DFT results

When a Ge vacancy near the interface of SiO2 on Si0.5Ge0.5(001) strained to Si (6.4 Å into the Si0.5Ge0.5 from interface 1, at a site bonded to 2 Ge + 2 Si) is calculated with HISS (remark: one site in one model; a nearby site is lower; a lower state of another sort isn't counted; the defect moves or rebonds away from this site; the same calculation in HSE06 missed its lab check), the effective correlation energy U_eff at charge state -3 is 0.33 eV.
We ran PBEsol on HSE06 geometries on Zn at a substitutional site paired with Se at a substitutional site (ZnSi–SeSi) in diamond cubic silicon (Fd3̄m, No. 227) (charge +1, spin 1/2, about Cs symmetry, nucleus: Si with 3 Si at 2.32 to 2.35 Å and 1 Zn at 2.40 Å, with the most spin, mean of 2 alike) (remark: probably depends on the cell's size) and found that its spin density integrated over the atom's Voronoi cell is 0.090 electrons.
When P42/nmc tetragonal HfO₂ containing 6.25% barium and 12.5% tantalum on the metal sites (fully relaxed, single Hf₂₆Ta₄Ba₂O₆₄ SQS) is calculated with LDA (remark: not checked against measurements; the tetragonal cell is distorted, and is tetragonal only on average), the calculated band gap (counting any defect levels) is 3.28 eV.
We ran RPBE + harmonic transition-state theory on rescaled r2SCAN geometries and vibrations on Hᵢ diffusion in hexagonal NbSi₂ (niobium disilicide) (P6₂22, No. 180) (without tunneling correction, parallel to [001] (fastest direction), H₂ pressure of 1 bar, dilute-solution approximation, ignoring compound precipitation) (remark: not checked against measurements) and found that its base-10 logarithm of the permeability in atoms per meter per second at 100 °C is 0.7, its base-10 logarithm of the permeability in atoms per meter per second at 400 °C is 9.0 and its base-10 logarithm of the permeability in atoms per meter per second at 800 °C is 13.0.
We ran r²SCAN on a Zn atom (bonded to 3 O and 1 H; to 4 O without the defect; 1.72 Å from the defect) at interstitial H (charge -1; as H on metal; nearest metals Ga at 1.7 Å, Zn at 1.7 Å, Zn at 2.7 Å, Ga at 3.3 Å and Ga at 3.3 Å) in InGaZnO₄ with an amorphous structure (remark: not checked against measurements; a learned potential made the glass; usually not the lowest form at this charge; includes a lasting rearrangement of the glass; without the cell's charged background, about 0.2 eV higher per unit of positive charge; with the core hole its sign may differ) and found that its initial-state ΔBE(Zn 1s) vs. the Zn mean in the defect-free film is 0.28 eV and its ΔEB(Zn 1s, initial state) with respect to the same site in the defect-free cell is 0.15 eV.
When a surface Co atom (bonded to 9 Co, and to 2 C and Mo of the adsorbate; 0.3 Å above the adsorbate-free surface's top heavy atom) beside intact adsorbed Mo(C6H6)2 on adsorbate-free Co (0001) facet (adsorbed at a surface density of 1.19 × 10¹⁴ per cm²) is calculated with PBEsol ΔSCF on r2SCAN+rVV10 geometries (remark: its lab check passed, but had no case like this; partly dissociated, with a bond stretched by over 18%; about the mean of a spin-split line), the Co 2p3/2 BE shift from the substrate signal is -0.13 eV.
We ran harmonic transition-state theory on r2SCAN+rVV10//rev-vdW-DF2 on the dissociation of adsorbed MoI₄ into adsorbed MoI₃ and I on NH-precovered Mo(110) (10.7 NH per nm²) (in-plane cell area 1.12 nm²) (remark: the same calculation in rev-vdW-DF2 missed its lab check on clean surfaces' barriers; the layer rearranges into a higher form than its reference, and a lower one may exist; the barrier may be far too high, as the path may not begin at the reactant's lowest pose; may be too fast, as any rise to the separated fragments isn't counted) and found that its log10 of the forward rate coefficient in s⁻¹ at 200 °C is 6.8, its log10 of the forward rate coefficient in s⁻¹ at 300 °C is 7.9 and its log10 of the forward rate coefficient in s⁻¹ at 400 °C is 8.6.
We ran r2SCAN+rVV10 on r2SCAN geometries on Pt interstitial in hydrogenated amorphous silicon nitride (a-SiN:H, 20 at.% H) (charge state +1, EF at midgap, averaged over the lowest-energy site of each cell) (remark: not checked against measurements; the glass is a bond-switching model; the glass settled further in some cells; charge or spin leaves the guest in some cells) and found that its E_sol (ref. bulk Pt) is 2.04 eV and its solution energy relative to an isolated Pt atom is -4.07 eV.